[DFT-r2SCAN] LaAu2Cd2 (space group I4/mmm): calculated band gap = 0.00 eV
[HSE06+D3] rhombohedral SiCl3 (space group R-3, rhombohedral): calculated band gap = 6.40 eV
[HISS] rhombohedral carbonyl sulfide (space group R3m, rhombohedral): calculated band gap = 6.74 eV
[DFT-PBEsol] monoclinic Cs2RbKCd4P4 (space group C2/m, monoclinic), +2% biaxial strain in the (010) plane (remark: doubtful: the gap is so narrow that the bands may be crossed or inverted): calculated band gap = 0.13 eV